Computed values

Compound	System	Functional	Remark	Result
Si(111) with one F on each top Si atom	etch step (*Si)SiF3 + F2(g) → *SiF + SiF4(g) (F2 breaking the last Si-Si back bond; once the site has reacted with 2 F2), A = 1.15 nm² per surface cell	HSE06-D3(BJ)//r²SCAN+rVV10	r2SCAN+rVV10 missed its lab check on barriers; a higher saddle may lie on the way; a lower path may exist; an adsorbed atom starts beneath the surface; other bonds change too; the etchant has already bound at the start; the saddle may be that of another motion	ΔE‡ from an intermediate 1.57 eV; energy of the transition state relative to the isolated reactants 0.24 eV
amorphous SiO2 with 4.1 OH per nm²	reaction O-H* + Si(OH)(OtBu)3 → O-Si(OtBu)3* + H2O (Si(OH)(OtBu)3 = tris(tert-butoxy)(hydroxy)silane), 1.45 nm² cell	HSE06-D3(BJ)//r²SCAN+rVV10	r2SCAN+rVV10 missed its lab check on barriers; one patch of a glass that a learned potential made; the slab has a lower form	surface reaction barrier starting from the adsorbed state 1.74 eV; apparent barrier (transition state vs. separated reactants) 0.11 eV